Calculated properties

Task: estimate the HSE06 result for trigonal Na2ThAs2 (space group P-3m1, trigonal) (-1.2% equibiaxial strain in (11-20)).
Answer: volume 26 Å³/atom

Task: estimate the HSE06 result for Ga2Al2P3Sb (space group C2) (remark: without LO-TO splitting).
Answer: highest zone-center phonon 437 cm-1

Task: estimate the PBEsol result for monoclinic CsAlSe3 (space group Cc, monoclinic) (remark: doubtful).
Answer: electron effective mass 1.19 m_e

Q: What does r²SCAN+rVV10 give for trigonal Sr3Ti2SnO9 (space group P-3m1, trigonal) (uniaxial strain ∥ [11-20]: -3.6%)?
A: The theoretical smallest direct gap is 3.131 eV.

Task: estimate the MS-PBEl result for triclinic YScHf2Ag2 (space group P-1, triclinic) (remark: doubtful: it includes the strain energy of another functional's geometry).
Answer: energy of mixing from ScHfAg and YHfAg in the Cmcm structure 12.11 meV/atom

Task: estimate the AM05 result for AgCdAsS4 (space group I-4).
Answer: formation energy -0.2 eV/atom

Q: What does HSE06 give for cubic BaSiF6 (space group Fm-3m, cubic)?
A: The theoretical band gap is 9.0 eV.

Q: What does r2SCAN give for KLi2Bi (space group Pmmn)?
A: The electron effective mass is 0.16 m_e.